Calculated properties

RbCaCl3 (rubidium calcium chloride) (space group R3c), neutral Va_Ca, 40-atom cell; PBEsol; calculated max. energy gap near E_F: 5.187 eV; calculated energy gap between occupied and unoccupied states: 0.000 eV
triclinic CaGe2O5, Sr_Ca, 1 in 4; HSE06 (remark: doubtful: the cell isn't fully relaxed); calculated max. energy gap near E_F: 4.531 eV; calculated energy gap between occupied and unoccupied states: 4.531 eV